{"compound": "low-cristobalite SiO₂(101) (single-silanol coverage: 4.9 nm⁻²)", "system": "loss peak (mostly the umbrella of CH3 bonded to Si) in the infrared difference spectrum (after less before, reacting groups only, field normal to the surface, 20 cm-1 line width) of the step O-SiMe3* + WF6 → O-WF5* + SiMe3F (earlier: SiMe3(NMe2) binds at O-H and loses NMe2 as HNMe2), 1.6 nm² cell", "method": "r2SCAN+rVV10", "remark": "not checked against measurements; the product may have lower forms", "IR band strength lost per cell, taken as that of one line with the same peak amplitude [km/mol]": 16}